First-principles data

P substituting for Sc at the Σ3 (112)[1-10] symmetric tilt grain boundary in L1_2 Al3Sc, one impurity atom per 1.64 nm²; r²SCAN (remark: not checked against measurements; the solute relaxes over 1 Å off that site); segregation energy at the most stable site, relative to a substitutional site in bulk Al3Sc (negative = favorable segregation) -2.06 eV
silicon on Al sites in the Al3Sc(111) / N-terminated TiN(111) coincidence interface, interfacial solute density of one atom per 0.87 nm², 1:4 surface cells in coincidence at 0°, TiN side strained by -3.4% and -3.4%; r²SCAN (remark: not checked against measurements; an idealized interface, with no sites tried inside the TiN); segregation energy at the most stable site, relative to a substitutional site in bulk Al3Sc (negative = favorable segregation) -0.18 eV
S_Al substitutional defect at the Al3Sc(111)/Ti(0001) coincidence-lattice interface, Al-site substitution 3.6 Å from the interfacial plane, one impurity atom per 0.87 nm², supercell of 1:4 surface unit cells, 0° in-plane rotation, -1.6% and -1.6% strain applied to Ti; r²SCAN (remark: not checked against measurements; an idealized interface, with no sites tried inside the Ti); impurity segregation energy with respect to a substitutional lattice site in bulk Al3Sc (negative if bound) -0.20 eV
Cl substituting for Sc at the coincidence interface of Al3Sc(111) with Ta-terminated WC-type TaN(0001), one solute atom per 0.87 nm², matched at 1:4 surface cells, rotated by 0°, TaN strained by -1.6% and -1.6%; r²SCAN (remark: not checked against measurements; an idealized interface, with no sites tried inside the TaN); segregation energy at the most stable site, relative to a substitutional site in bulk Al3Sc (negative = favorable segregation) -1.18 eV
Mn substituting for Sc at the coincidence interface of Al3Sc(111) with O-terminated α-quartz SiO2(0001), one solute atom per 0.87 nm², matched at 3:4 surface cells, rotated by 30°, SiO2 strained by 1.7% and 1.7%; r²SCAN (remark: not checked against measurements; an idealized interface, with no sites tried inside the SiO2; the partner has distorted; a lower structure may exist); segregation energy at the most stable site, relative to a substitutional site in bulk Al3Sc (negative = favorable segregation) -0.39 eV
S substituting for Al at the coincidence interface of Al3Sc(111) with Ru(0001), substituting on the most open Al site, one solute atom per 0.87 nm², matched at 3:13 surface cells, rotated by 16.1°, Ru strained by 2.7% and 2.7%; r²SCAN (remark: not checked against measurements; an idealized interface, with no sites tried inside the Ru; the two sides sheared, so it depends on the coverage); impurity segregation energy with respect to a substitutional lattice site in bulk Al3Sc (negative if bound) -0.50 eV
Cl substituting for Al at the metastable form of the coincidence interface of Al3Sc(111) with N-terminated wurtzite AlN(000-1), solute substitution for Al at a distance of 3.2 Å from the interface plane, one solute per 1.16 nm², 4:13 surface-cell coincidence, 13.9° rotation, strain on AlN 3.2% and 3.2%; r²SCAN (remark: not checked against measurements; an idealized interface, with no sites tried inside the AlN; the clean interface may be only metastable; the solute relaxes over 1 Å off that site); impurity segregation energy with respect to a substitutional lattice site in bulk Al3Sc (negative if bound) -2.21 eV
Sc substituting for Al at the coincidence interface of Al3Sc(111) with two sheets of graphene, a single antisite per 0.87 nm², commensurate at 3:16 surface unit cells, relative rotation 30°, graphene under 1.8% and 1.8% strain; RPBE+D4 (remark: not checked against measurements; an idealized interface, with no sites tried inside the graphene; the antisite atom relaxes over 1 Å off that site); segregation energy at the most stable site, relative to a substitutional site in bulk Al3Sc (negative = favorable segregation) -1.02 eV